First-principles data

chalcopyrite ZnSiN₂, +0.5% (001) biaxial strain | r2SCAN | lattice strain Δd/d0 of the (001) planes: -0.544 %
Cd1 Hg4 Se3 Te2 [No. 44], -0.8% (001) biaxial strain | SOGGA | atomic volume: 30.6 Å³ per atom